Computed values

ωB97M-V//ωB97X-D3(BJ) predicts that the gas-phase dissociation GaMe2(OH)⁺ → GaMe(OH)⁺ + CH3 (remark: not checked against measurements) has a ΔE_diss(0 K) of 0.73 eV.
one-shot HSE06 on r2SCAN+rVV10 orbitals and geometries gives an m-Hf0.5Zr0.5O2 (-101) slab in vacuum (P21/c, 8 cation layers) (Hf/Zr in alternate layers, double-sided adsorption, 5 H2O per side, cell area 35 Å²) (remark: the same calculation in r2SCAN+rVV10 missed its lab check) a γ_surf (mean of both faces, relative to the crystal and free H2O at 0 K) of -0.59 J/m² and an average adsorption energy E_ads per H2O molecule, referenced to the clean slab (negative if favourable) of -0.876 eV.
r2SCAN+rVV10 gives the reaction Zr(NMe2)4 → Zr(NMe2)3* + NMe2* (Zr(NMe2)4 = tetrakis(dimethylamido)zirconium) at a full inhibitor layer of acetylacetone (enol) (bound by Hacac → C5H7O2* + ½ H2; 2.7 per nm²) on bare (111) face of copper (cell footprint 1.48 nm²) (remark: not checked against measurements; a higher saddle may lie on the way; from a constrained structure, not a true saddle; the inhibitors move aside, over an unknown barrier) an ETS relative to the separated reactants of 0.36 eV, a surface reaction barrier starting from the adsorbed state of 1.07 eV and an inhibitor-induced shift in transition-state energy (inhibited minus uninhibited surface, each at its best site) of 1.86 eV.
rev-vdW-DF2//r2SCAN+rVV10 gives the reaction BuNH2 → C4H10N* + H* (by N-H scission, with the H going to the surface's N; BuNH2 = butylamine) on TiN (100), bare (cell footprint 1.16 nm²) (remark: r2SCAN+rVV10 missed its lab check on barriers) a surface reaction barrier starting from the adsorbed state of 1.06 eV and an ETS relative to the separated reactants of -0.12 eV.